DFT results

cubic Ni2Al (space group Fd-3m) (on the lattice of Ni2In) was studied in r²SCAN (remark: without LO-TO splitting), where its top zone-centre optical mode equals 326 cm^-1.
YbNi4Cd (space group F-43m) (-3% biaxial strain in the (111) plane, other dimensions held) was studied in SevenNet-0 (machine-learned potential) (remark: without LO-TO splitting), where its top zone-centre optical mode equals 314 cm^-1.
rhombohedral Sr2BN2Cl (space group R-3m) was studied in BEEF-vdW (remark: without LO-TO splitting), where its top zone-centre optical mode equals 1716 cm^-1.
Within r²SCAN+rVV10, trigonal ZrMoSe3Te (space group P3m1) (at 2 GPa) (remark: without LO-TO splitting) is found to have a top zone-centre optical mode of 333 cm^-1.